Simulation summary

HF₂⁻-induced Si–H bond rupture in Si(SiH₃)₃-H (a molecular model of silicon) in aqueous media, 3 additional explicit water molecules, 1 M etchant, associative mechanism | LC-ωPBE-D3(BJ)/SMD//B3LYP-D4 (remark: this method missed its lab check; the change with temperature is unreliable) | log10 of the Eyring rate per bond in s⁻¹ (80 °C, 1 mol/L of etchant): -1.5
oxidation of the Ge–Si bond in the SiGe cluster model Ge(SiH₃)(OH)₂-SiH₃ by H₂O₂ in aqueous solution, no further explicit waters, etchant at 1 mol/L, one-step oxidation | r2SCAN-D4/SMD//B3LYP-D4 (remark: this method missed its lab check; the change with temperature is unreliable; B3LYP-D4 and ωB97M-V disagree, so the saddle may be misplaced; a lower path may exist; ωB97M-V's barriers for Ge and SiGe are far above those from measured etch rates) | log10 of the Eyring rate per bond in s⁻¹ (80 °C, 1 mol/L of etchant): -1.4
aqueous-phase rupture of the Si–O linkage by HF in hafnium silicate modeled as the cluster Si(OH)₃-OHf(OH)₃, 3 additional explicit water molecules, 1 M etchant, associative mechanism | ωB97M-V/C-PCM//B3LYP-D4 (remark: this method missed its lab check; the change with temperature is unreliable; the metal has fewer neighbors than in many solids, so may react far more easily than its film; the metal may hold too few waters; forms with a further bridge, which can be much lower, were left out) | log10 of the Eyring rate per bond in s⁻¹ (80 °C, 1 mol/L of etchant): 4.3
In-N bond breaking by HF(aq) in InN modeled as an In(OH)F(H₂O)-NHIn(OH)₂(H₂O) cluster, 3 additional explicit waters, etchant concentration 1 mol/L, via initial coordination of the entering group to the metal | PBE0-D3(BJ)/SMD//B3LYP-D4 (remark: this method missed its lab check; the change with temperature is unreliable; the metal has fewer neighbors than in many solids, so may react far more easily than its film; the metal may hold too few waters; ωB97M-V's barriers on metals are below measured ones; forms with a further bridge, which can be much lower, were left out) | log10 of the Eyring rate per bond in s⁻¹ (80 °C, 1 mol/L of etchant): 4.1
the aqueous cleavage of the Si-F bond of SiH(SiH3)2-F (a cluster model of silicon after a halogen's etch) by water, 3 further explicit waters, in pure water, associative path | LC-ωPBE-D3(BJ)/SMD//B3LYP-D4 (remark: this method missed its lab check; the change with temperature is unreliable) | log10 of the Eyring rate per bond in s⁻¹ (80 °C, in pure water): 1.8 | log10 of the Eyring rate per bond in s⁻¹ (160 °C, in pure water): 2.3
aqueous cleavage of the Si-O bond of Si(OH)2-O in the ring Si(OH)2O(Si(OH)2O) (a cluster model of strained SiO2) by HF with H3O⁺, 3 more waters included explicitly, 1 mol dm⁻³ etchant with its components already associated, proceeds associatively | ωB97M-V/C-PCM//B3LYP-D4 (remark: this method missed its lab check; the change with temperature is unreliable) | log10 of the Eyring rate per bond in s⁻¹ (80 °C, 1 mol/L of preassociated etchant): 6.7
Si–Si bond rupture on H₂O attack in aqueous medium (silicon represented by the cluster SiH₂(OH)–SiH₂OH), associative mechanism, in pure water, 3 extra water molecules treated explicitly | r2SCAN-D4/SMD//B3LYP-D4 (remark: this method missed its lab check; the change with temperature is unreliable) | log10 of the Eyring rate per bond in s⁻¹ (80 °C, in pure water): -4.0 | log10 of the Eyring rate per bond in s⁻¹ (160 °C, in pure water): -2.4
OH⁻-mediated Hf–O bond scission in the HfO₂ model cluster Hf(OH)₃-OHf(OH)₃ in water, 4 more waters included explicitly, 1 mol dm⁻³ etchant, proceeds by hydrolysis | r2SCAN-D4/SMD//B3LYP-D4 (remark: this method missed its lab check; the change with temperature is unreliable; the metal has fewer neighbors than in many solids, so may react far more easily than its film; the metal may hold too few waters; ωB97M-V's barriers on metals are below measured ones; forms with a further bridge, which can be much lower, were left out) | log10 of the Eyring rate per bond in s⁻¹ (80 °C, 1 mol/L of etchant): 6.0
Mo-O bond breaking by H₂SO₄(aq) in MoO₃ modeled as a MoO₂(OH)-OMoO₂OH cluster, 3 additional explicit water molecules, 1 M preassociated etchant, incoming ligand binds to the metal first | ωB97M-V/C-PCM//B3LYP-D4 (remark: this method missed its lab check; the change with temperature is unreliable; rough, as its top isn't a saddle; the metal has fewer neighbors than in many solids, so may react far more easily than its film; the metal may hold too few waters; ωB97M-V's barriers on metals are below measured ones; forms with a further bridge, which can be much lower, were left out) | log10 of the Eyring rate per bond in s⁻¹ (80 °C, 1 mol/L of preassociated etchant): 1.8 | log10 of the Eyring rate per bond in s⁻¹ (160 °C, 1 mol/L of preassociated etchant): 1.5
the aqueous cleavage of the Ge-Ge bond of GeH(SiH3)2-GeH3 (a cluster model of SiGe) by water, 3 further explicit waters, in pure water, direct path with no adduct | LC-ωPBE-D3(BJ)/SMD//B3LYP-D4 (remark: this method missed its lab check; the change with temperature is unreliable; ωB97M-V's barriers for Ge and SiGe are far above those from measured etch rates) | log10 of the Eyring rate per bond in s⁻¹ (80 °C, in pure water): -18.7 | log10 of the Eyring rate per bond in s⁻¹ (160 °C, in pure water): -14.2
aqueous SiF₂O(SiH₂O) + HF ring-opening reaction (Si–O scission at SiF₂-O, cluster model of strained SiO₂), 3 additional explicit water molecules, 1 M etchant, associative mechanism | LC-ωPBE-D3(BJ)/SMD//B3LYP-D4 (remark: this method missed its lab check; the change with temperature is unreliable; rough, as its top isn't a saddle) | log10 of the Eyring rate per bond in s⁻¹ (80 °C, 1 mol/L of etchant): 6.5
the aqueous cleavage of the Si-C bond of Si(OSiH3)3-CH3 (a cluster model of a low-k organosilicate) by two HF, 3 further explicit waters, etchant at 1 mol/L, its parts already together, associative path | LC-ωPBE-D3(BJ)/SMD//B3LYP-D4 (remark: this method missed its lab check; the change with temperature is unreliable) | log10 of the Eyring rate per bond in s⁻¹ (80 °C, 1 mol/L of preassociated etchant): -15.8
the aqueous cleavage of the Si-O bond of Si(OSiH3)(OH)F-OSiH3 (a cluster model of SiO2) by OH⁻, 3 further explicit waters, etchant at 1 mol/L, associative path | LC-ωPBE-D3(BJ)/SMD//B3LYP-D4 (remark: this method missed its lab check; the change with temperature is unreliable) | log10 of the Eyring rate per bond in s⁻¹ (80 °C, 1 mol/L of etchant): 3.0
aqueous cleavage of the Al-N bond of [Al(OH)3-NH2]⁻ (a cluster model of AlN in an alkali) by HF with H3O⁺, 3 additional explicit water molecules, 1 M preassociated etchant, incoming ligand binds to the metal first | DLPNO-CCSD(T)/CBS//B3LYP-D4 plus ωB97M-V/SMD solvation (remark: this method missed its lab check; the change with temperature is unreliable; the metal has fewer neighbors than in many solids, so may react far more easily than its film; the metal may hold too few waters; ωB97M-V's barriers on metals are below measured ones) | log10 of the Eyring rate per bond in s⁻¹ (80 °C, 1 mol/L of preassociated etchant): 8.6
aqueous cleavage of the Ge-O bond of GeH(GeH3)2-OH (a cluster model of germanium) by H2O2 (keeping its O-O bond), 3 additional explicit water molecules, 1 M etchant, associative mechanism | ωB97M-V/C-PCM//B3LYP-D4 (remark: this method missed its lab check; the change with temperature is unreliable) | log10 of the Eyring rate per bond in s⁻¹ (80 °C, 1 mol/L of etchant): -4.7
Si–O bond scission by OH⁻(aq) in the As-doped oxide cluster model SiF₃-OAs(OH)₂, 3 additional explicit water molecules, 1 M etchant, associative mechanism | r2SCAN-D4/SMD//B3LYP-D4 (remark: this method missed its lab check; the change with temperature is unreliable) | log10 of the Eyring rate per bond in s⁻¹ (80 °C, 1 mol/L of etchant): 4.7
Si-Ge bond breaking by HF(aq) in SiGe modeled as a Si(GeH₃)(OH)₂-GeH₃ cluster, 3 additional explicit water molecules, 1 M etchant, associative mechanism | DLPNO-CCSD(T)/CBS//B3LYP-D4 plus ωB97M-V/SMD solvation (remark: this method missed its lab check; the change with temperature is unreliable; ωB97M-V's barriers for Ge and SiGe are far above those from measured etch rates) | log10 of the Eyring rate per bond in s⁻¹ (80 °C, 1 mol/L of etchant): 1.0
the aqueous oxidation of the Si-Si bond of Si(OSiH3)(SiH3)(OH)-SiH3 (a cluster model of silicon with oxygen) by peracetic acid, 3 further explicit waters, etchant at 1 mol/L, multistep oxidation | PBE0-D3(BJ)/SMD//B3LYP-D4 (remark: this method missed its lab check; the change with temperature is unreliable) | log10 of the Eyring rate per bond in s⁻¹ (80 °C, 1 mol/L of etchant): 0.6
the aqueous cleavage of the Si-O bond of Si((CH2)3NH2)(OH)2-OSiH3 (a cluster model of a low-k film or a silane's monolayer) by HF2⁻, 3 further explicit waters, etchant at 1 mol/L, associative path | ωB97M-V/C-PCM//B3LYP-D4 (remark: this method missed its lab check; the change with temperature is unreliable) | log10 of the Eyring rate per bond in s⁻¹ (80 °C, 1 mol/L of etchant): 4.1
hydrolysis of the Ge–Si bond in the SiGe cluster model GeH(SiH₃)₂-SiH₃ by H2O in aqueous solution, pure water, 3 explicit water molecules added, direct reaction, no adduct formed | PBE0-D3(BJ)/SMD//B3LYP-D4 (remark: this method missed its lab check; the change with temperature is unreliable; ωB97M-V's barriers for Ge and SiGe are far above those from measured etch rates) | log10 of the Eyring rate per bond in s⁻¹ (80 °C, in pure water): -16.9 | log10 of the Eyring rate per bond in s⁻¹ (160 °C, in pure water): -12.8
aqueous cleavage of the Si-O bond of Si(OH)2-O in the ring Si(OH)2O(Si(OH)2O)2 (a cluster model of strained SiO2) by F⁻, 3 additional explicit water molecules, 1 M etchant, associative mechanism | ωB97M-V/C-PCM//B3LYP-D4 (remark: this method missed its lab check; the change with temperature is unreliable) | log10 of the Eyring rate per bond in s⁻¹ (80 °C, 1 mol/L of etchant): 5.5
aqueous oxidation of the Ge-Ge bond of GeH(GeH3)(SiH3)-GeH3 (a cluster model of SiGe) by peracetic acid, concerted oxidation with 3 additional explicit waters, etchant concentration 1 mol L⁻¹ | LC-ωPBE-D3(BJ)/SMD//B3LYP-D4 (remark: this method missed its lab check; the change with temperature is unreliable; B3LYP-D4 and ωB97M-V disagree, so the saddle may be misplaced; ωB97M-V's barriers for Ge and SiGe are far above those from measured etch rates) | log10 of the Eyring rate per bond in s⁻¹ (80 °C, 1 mol/L of etchant): -15.5
the aqueous oxidation of the Si-C bond of Si(OH)3-CH3 (a cluster model of a low-k organosilicate) by H2O2, 3 further explicit waters, etchant at 1 mol/L, multistep oxidation | ωB97M-V/C-PCM//B3LYP-D4 (remark: this method missed its lab check; the change with temperature is unreliable; probably too high, as this functional overestimates saddles with a long O-O bond) | log10 of the Eyring rate per bond in s⁻¹ (80 °C, 1 mol/L of etchant): -14.7
aqueous-phase Ge–O bond cleavage by H2O in the GeF₃-OSiH₃ model cluster for the oxide of SiGe, associative mechanism, in pure water, 3 extra water molecules treated explicitly | LC-ωPBE-D3(BJ)/SMD//B3LYP-D4 (remark: this method missed its lab check; the change with temperature is unreliable) | log10 of the Eyring rate per bond in s⁻¹ (80 °C, in pure water): 5.4 | log10 of the Eyring rate per bond in s⁻¹ (160 °C, in pure water): 6.8
Si nitride Si-N scission by H₂SO₄ (Si(OH)₃-NH₂ cluster, aqueous phase), 3 more waters included explicitly, 1 mol dm⁻³ etchant with its components already associated, proceeds associatively | ωB97M-V/C-PCM//B3LYP-D4 (remark: this method missed its lab check; the change with temperature is unreliable; ωB97M-V's Si-N barriers are far below those from measured etch rates) | log10 of the Eyring rate per bond in s⁻¹ (80 °C, 1 mol/L of preassociated etchant): 10.8 | log10 of the Eyring rate per bond in s⁻¹ (160 °C, 1 mol/L of preassociated etchant): 11.6
acid-promoted hydrolysis of the Si–C linkage in Si(OH)₃–CH(SiH₃)₂ (model compound for SiC or SiCO) with aqueous H₃O⁺, extra explicit H2O: 3, etchant: 1 mol/L, mechanism: dissociative | ωB97M-V/C-PCM//B3LYP-D4 (remark: this method missed its lab check; the change with temperature is unreliable; probably too high, as the hydronium must stay beside the bond) | log10 of the Eyring rate per bond in s⁻¹ (80 °C, 1 mol/L of etchant): -14.6 | log10 of the Eyring rate per bond in s⁻¹ (160 °C, 1 mol/L of etchant): -11.5
hydrolysis of the Ga–P bond in the GaP cluster model GaCl₂(H₂O)-PH₂ by H2O in aqueous solution, +3 explicit H2O, pure H2O, hydrolysis | PBE0-D3(BJ)/SMD//B3LYP-D4 (remark: this method missed its lab check; the change with temperature is unreliable; the metal has fewer neighbors than in many solids, so may react far more easily than its film; the metal may hold too few waters; ωB97M-V's barriers on metals are below measured ones) | log10 of the Eyring rate per bond in s⁻¹ (80 °C, in pure water): 5.2 | log10 of the Eyring rate per bond in s⁻¹ (160 °C, in pure water): 5.4
aqueous cleavage of the Hf-O bond of Hf(OH)3-OZr(OH)3 (a cluster model of doped or mixed HfO2) by HF2⁻, 3 additional explicit waters, etchant concentration 1 mol/L, via initial coordination of the entering group to the metal | PBE0-D3(BJ)/SMD//B3LYP-D4 (remark: this method missed its lab check; the change with temperature is unreliable; the metal has fewer neighbors than in many solids, so may react far more easily than its film; the metal may hold too few waters; ωB97M-V's barriers on metals are below measured ones; forms with a further bridge, which can be much lower, were left out) | log10 of the Eyring rate per bond in s⁻¹ (80 °C, 1 mol/L of etchant): 4.8
the aqueous cleavage of the Si-O bond of SiF3-OSi(OH)3 (a cluster model of SiO2) by acid hydrolysis with H3O⁺, 3 further explicit waters, etchant at 1 mol/L, associative path | ωB97M-V/C-PCM//B3LYP-D4 (remark: this method missed its lab check; the change with temperature is unreliable; probably too high, as the hydronium must stay beside the bond) | log10 of the Eyring rate per bond in s⁻¹ (80 °C, 1 mol/L of etchant): -1.4 | log10 of the Eyring rate per bond in s⁻¹ (160 °C, 1 mol/L of etchant): -0.9
aqueous oxidation of the Si-Si bond of Si(BH3⁻)(SiH3)(OH)-SiH3 (a cluster model of silicon with boron) by HO2⁻, stepwise oxidation mechanism, 3 additional explicit waters, etchant concentration 1 mol/L | LC-ωPBE-D3(BJ)/SMD//B3LYP-D4 (remark: this method missed its lab check; the change with temperature is unreliable; continuum solvation is poor at so high a charge) | log10 of the Eyring rate per bond in s⁻¹ (80 °C, 1 mol/L of etchant): -1.1
aqueous cleavage of the B-N bond of B(OH)2-NHB(NH2)2 (a cluster model of boron nitride) by OH⁻, 3 additional explicit water molecules, 1 M etchant, associative mechanism | LC-ωPBE-D3(BJ)/SMD//B3LYP-D4 (remark: this method missed its lab check; the change with temperature is unreliable) | log10 of the Eyring rate per bond in s⁻¹ (80 °C, 1 mol/L of etchant): 1.2
oxidation of the Al–Sb bond in the AlSb cluster model Al(OH)₂(H₂O)-SbH₂ by Br₂ in aqueous solution, concerted oxidation with 3 additional explicit waters, etchant concentration 1 mol L⁻¹ | PBE0-D3(BJ)/SMD//B3LYP-D4 (remark: this method missed its lab check; the change with temperature is unreliable; the metal has fewer neighbors than in many solids, so may react far more easily than its film; the metal may hold too few waters; ωB97M-V's barriers on metals are below measured ones) | log10 of the Eyring rate per bond in s⁻¹ (80 °C, 1 mol/L of etchant): 6.6